Computed values

Task: estimate the r²SCAN result for calcium hexafluoroplumbate (space group #225).
Answer: Pb 6s orbital occupancy per atom 0.7, centroid of the occupied Pb 6s PDOS (E_VBM = 0) -5.54 eV, Pb 6p orbital occupancy per atom 0.6, centroid of the occupied Pb 6p PDOS (E_VBM = 0) -2.32 eV, F 2p orbital occupancy per atom 5.6 and centroid of the occupied F 2p PDOS (E_VBM = 0) -0.84 eV

Q: What does r²SCAN give for Nb6NiPd intermetallic (space group #139)?
A: The Nb 4d orbital occupancy per atom is 4.2, the DOS-weighted average of E − EF over occupied Nb 4d states is -2.07 eV, the Ni 3d orbital occupancy per atom is 8.8, the DOS-weighted average of E − EF over occupied Ni 3d states is -2.01 eV, the Pd 4d orbital occupancy per atom is 9.1 and the DOS-weighted average of E − EF over occupied Pd 4d states is -4.04 eV.

Q: What does r²SCAN give for Fr3KF4 (francium potassium fluoride) (space group #65)?
A: The K 3p orbital occupancy per atom is 6.0, the centroid of the occupied K 3p PDOS (E_VBM = 0) is -10.90 eV, the F 2p orbital occupancy per atom is 5.8 and the centroid of the occupied F 2p PDOS (E_VBM = 0) is -0.76 eV.

Q: What does r²SCAN+rVV10 give for CsRbZn2Sb2 (cesium rubidium zinc antimonide) (space group #164)?
A: The Cs 5p orbital occupancy per atom is 6.0, the centroid of the occupied Cs 5p PDOS (E_VBM = 0) is -9.60 eV, the Rb 4p orbital occupancy per atom is 6.0, the centroid of the occupied Rb 4p PDOS (E_VBM = 0) is -11.90 eV, the Zn 3d orbital occupancy per atom is 10 and the centroid of the occupied Zn 3d PDOS (E_VBM = 0) is -7.24 eV.

Q: What does r²SCAN give for La2CoRuGe2 (lanthanum cobalt ruthenium germanide) (space group #115)?
A: The La 5d orbital occupancy per atom is 2.3, the DOS-weighted average of E − EF over occupied La 5d states is -2.04 eV, the La 4f orbital occupancy per atom is 0.2, the DOS-weighted average of E − EF over occupied La 4f states is -1.77 eV, the Co 3d orbital occupancy per atom is 7.9 and the DOS-weighted average of E − EF over occupied Co 3d states is -1.60 eV.

Task: estimate the r²SCAN result for Sc6FeSb2 (space group P-62m).
Answer: Sb 5p orbital occupancy per atom 4.1 and DOS-weighted average of E − EF over occupied Sb 5p states -3.24 eV

Q: What does r²SCAN give for V3AsO9 (space group Cc)?
A: The V 3d orbital occupancy per atom is 2.9, the centroid of the occupied V 3d PDOS (E_VBM = 0) is -3.45 eV, the As 4s orbital occupancy per atom is 1.4, the centroid of the occupied As 4s PDOS (E_VBM = 0) is -6.07 eV, the As 4p orbital occupancy per atom is 1.5 and the centroid of the occupied As 4p PDOS (E_VBM = 0) is -3.61 eV.

Q: What does r²SCAN give for PbAm2Si2S8 (space group Cc)?
A: The Pb 6s orbital occupancy per atom is 1.9, the centroid of the occupied Pb 6s PDOS (E_VBM = 0) is -6.86 eV, the Pb 6p orbital occupancy per atom is 1.4, the Am 6d orbital occupancy per atom is 1.8, the Am 5f orbital occupancy per atom is 6.3 and the centroid of the occupied Am 5f PDOS (E_VBM = 0) is -0.82 eV.

Q: What does r²SCAN give for sodium metasilicate (space group #36)?
A: The Si 3p orbital occupancy per atom is 0.9, the centroid of the occupied Si 3p PDOS (E_VBM = 0) is -3.84 eV, the O 2p orbital occupancy per atom is 5.2 and the centroid of the occupied O 2p PDOS (E_VBM = 0) is -2.09 eV.

Q: What does r²SCAN give for ScPtGa5 intermetallic (space group #123)?
A: The Ga 4p orbital occupancy per atom is 2.1 and the DOS-weighted average of E − EF over occupied Ga 4p states is -4.25 eV.

Task: estimate the r²SCAN+rVV10 result for Tl4TeBr2 (space group I-42d).
Answer: Tl 6s orbital occupancy per atom 1.9, centroid of the occupied Tl 6s PDOS (E_VBM = 0) -4.72 eV, Tl 6p orbital occupancy per atom 1.0, Te 5s orbital occupancy per atom 1.7, centroid of the occupied Te 5s PDOS (E_VBM = 0) -10.05 eV and Te 5p orbital occupancy per atom 4.4

Q: What does r²SCAN give for Be5Te3Se2 (space group #119)?
A: The Te 5s orbital occupancy per atom is 1.4, the centroid of the occupied Te 5s PDOS (E_VBM = 0) is -11.19 eV, the Te 5p orbital occupancy per atom is 4.1, the centroid of the occupied Te 5p PDOS (E_VBM = 0) is -2.77 eV, the Se 4p orbital occupancy per atom is 4.3 and the centroid of the occupied Se 4p PDOS (E_VBM = 0) is -3.42 eV.

Task: estimate the r²SCAN result for Ir2Si (iridium silicide) (space group #225).
Answer: Ir 5d orbital occupancy per atom 8.1, DOS-weighted average of E − EF over occupied Ir 5d states -2.95 eV, Si 3p orbital occupancy per atom 2.7 and DOS-weighted average of E − EF over occupied Si 3p states -5.00 eV

Task: estimate the r²SCAN result for Ba2AuIn2 intermetallic (space group #12).
Answer: In 5p orbital occupancy per atom 2.7 and DOS-weighted average of E − EF over occupied In 5p states -1.64 eV

Task: estimate the r²SCAN+rVV10 result for Gd3BiO4Br4 (space group Amm2).
Answer: Gd 5d orbital occupancy per atom 1.2, centroid of the occupied Gd 5d PDOS (E_VBM = 0) -2.61 eV, Gd 4f orbital occupancy per atom 7.1, centroid of the occupied Gd 4f PDOS (E_VBM = 0) -2.98 eV, Bi 6s orbital occupancy per atom 1.8 and centroid of the occupied Bi 6s PDOS (E_VBM = 0) -8.05 eV

Q: What does r²SCAN give for Ca2Pd7GaP3 (calcium palladium gallium phosphide) (space group #119)?
A: The P 3p orbital occupancy per atom is 4.0 and the DOS-weighted average of E − EF over occupied P 3p states is -4.03 eV.

Q: What does r²SCAN give for Hf4C2N (space group #12)?
A: The Hf 5d orbital occupancy per atom is 2.8, the DOS-weighted average of E − EF over occupied Hf 5d states is -2.97 eV, the C 2p orbital occupancy per atom is 3.3, the DOS-weighted average of E − EF over occupied C 2p states is -3.33 eV, the N 2p orbital occupancy per atom is 4.1 and the DOS-weighted average of E − EF over occupied N 2p states is -4.61 eV.

Q: What does r²SCAN give for Hf2IrGe (hafnium iridium germanide) (space group #11)?
A: The Ge 4p orbital occupancy per atom is 3.2 and the DOS-weighted average of E − EF over occupied Ge 4p states is -3.39 eV.

Task: estimate the r²SCAN result for Mg2PdZn2 intermetallic (space group #15).
Answer: Pd 4d orbital occupancy per atom 9.6, DOS-weighted average of E − EF over occupied Pd 4d states -3.32 eV, Zn 3d orbital occupancy per atom 10 and DOS-weighted average of E − EF over occupied Zn 3d states -7.59 eV

Task: estimate the r²SCAN+rVV10 result for AcUZrS6 (actinium uranium zirconium sulfide) (space group #163).
Answer: Zr 4d orbital occupancy per atom 2.5, S 3p orbital occupancy per atom 4.5 and centroid of the occupied S 3p PDOS (E_VBM = 0) -2.15 eV

Task: estimate the r²SCAN+U+rVV10 result for Tl2MnBr3F (space group #71).
Answer: Tl 6s orbital occupancy per atom 1.9, centroid of the occupied Tl 6s PDOS (E_VBM = 0) -3.72 eV, Tl 6p orbital occupancy per atom 0.7, centroid of the occupied Tl 6p PDOS (E_VBM = 0) -2.52 eV, Mn 3d orbital occupancy per atom 5.2 and centroid of the occupied Mn 3d PDOS (E_VBM = 0) -2.77 eV

Task: estimate the r²SCAN result for La2Pd4Sn3Sb (space group P-4m2).
Answer: Sb 5p orbital occupancy per atom 3.4 and DOS-weighted average of E − EF over occupied Sb 5p states -3.69 eV

Q: What does r²SCAN give for PdIn5S8 (palladium indium sulfide) (space group #216)?
A: The Pd 4d orbital occupancy per atom is 9.0, the DOS-weighted average of E − EF over occupied Pd 4d states is -2.16 eV, the In 5s orbital occupancy per atom is 0.9, the DOS-weighted average of E − EF over occupied In 5s states is -6.86 eV, the In 5p orbital occupancy per atom is 1.5 and the S 3p orbital occupancy per atom is 4.6.

Q: What does r²SCAN give for InTiSe2 (indium titanium selenide) (space group #160)?
A: The In 5s orbital occupancy per atom is 1.6, the DOS-weighted average of E − EF over occupied In 5s states is -4.22 eV, the In 5p orbital occupancy per atom is 1.3, the Ti 3d orbital occupancy per atom is 2.8, the DOS-weighted average of E − EF over occupied Ti 3d states is -3.00 eV and the Se 4p orbital occupancy per atom is 4.5.